Compound & Symmetry & System & Method & Cell length a [Å] & Unit-cell edge length c [Å] & Mass density [g/cm3] & ⟨d_NN⟩ [Å] & Minimum distance from Co to its nearest neighbors [Å] & Longest center-to-vertex distance in the Co coordination polyhedron [Å] \\
\hline
Co1 Ni7 Si4 & P-3m1 & at 15 GPa & PBE & 3.831 & 9.712 & 7.829 & 2.286 & 2.431 & 2.555 \\